r2SCAN+rVV10 with HSE06 band edges run on R-3m RbLuSe2(0001) on Pm-3m BaSnO3(100) finished: valence band offset E_v(RbLuSe₂) − E_v(BaSnO₃) = 2.48 eV, conduction band offset E_c(RbLuSe₂) − E_c(BaSnO₃) = 2.55 eV
r2SCAN+rVV10 with HSE06 band edges run on Li₃N(101̄0)/GaP(110) interface finished: valence band offset E_v(Li₃N) − E_v(GaP) = 0.855 eV, conduction band offset E_c(Li₃N) − E_c(GaP) = 0.649 eV
r2SCAN+rVV10 with HSE06 band edges run on Zn₂SnO₄(010) [spinel (110)]/GaSb(110) interface finished: valence band offset E_v(Zn₂SnO₄) − E_v(GaSb) = -2.92 eV, conduction band offset E_c(Zn₂SnO₄) − E_c(GaSb) = -0.714 eV
r2SCAN+rVV10 with HSE06 band edges run on Fm-3m Rb2S(110) on Pm-3m SrTiO3(110) finished: valence band offset E_v(Rb₂S) − E_v(SrTiO₃) = 0.907 eV, conduction band offset E_c(Rb₂S) − E_c(SrTiO₃) = 0.531 eV